1. Ba4ZnO5 (barium zinc oxide) (I4): HSE06 formation enthalpy -2.21 eV/atom
2. Pb7S2Se2Te3 (R-3m): HSE06 theoretical energy band gap 0.92 eV
3. intermetallic WPtCu (P4/nmm): optB88-vdW+SOC N(E) within ~0.2 eV of EF 0.470 states/eV per atom
4. Mg2SeTe (P4/mmm): PBEsol mean atomic volume 23.1 A^3/atom
5. CaPtSe6 (P-1): PBEsol polycrystalline shear modulus in the Voigt-Reuss-Hill approximation 14.86 GPa, Young's modulus (Voigt–Reuss–Hill average) 36.94 GPa, Voigt-Reuss-Hill Poisson ratio ν_VRH 0.242, speed of sound (longitudinal, polycrystalline) 2.790 km/s, aggregate shear-wave velocity VS 1.627 km/s
6. Ti2NbMo3 (Pm): HSE06 mean atomic volume 16.0 A^3/atom
7. Co2MoSi3 (P-4m2): r²SCAN (remark: without LO-TO splitting) highest-frequency Γ mode without LO–TO splitting 413 cm⁻¹
8. Hg2Cd2SeTe3 (Amm2): HSE06 theoretical lowest direct band-gap energy E_dir 0.433 eV
9. Au4K4S3Se (Pm): r²SCAN+SOC mean atomic volume 31.5 A^3/atom
10. B2BaHfO6 (R-3): PET-MAD-S 1.6 (machine-learned potential) lowest q = 0 optical phonon frequency ν_opt (minus sign if imaginary) 69.49 cm⁻¹
11. GeSi4Sn3 (P-43m): HSE06 formation enthalpy 0.14 eV/atom
12. Mn3Sn (Fm-3m): LDA (remark: not the ground state) magnetic moment 1.96 Bohr magnetons per atom
13. Pd3In2Ge (palladium indium germanide) (P6/mmm): r²SCAN formation enthalpy -0.35 eV/atom
14. ZrAs (zirconium arsenide) (P63/mmc), initialized in the NiAs-type phase: MS1 formation enthalpy -1.16 eV/atom
15. OSZn2 (I-42d): r²SCAN hole eff. mass (directional harmonic avg.) 0.551 m_e
16. F5KORb2Zr (I4mm): optPBE-vdW formation enthalpy -3.32 eV/atom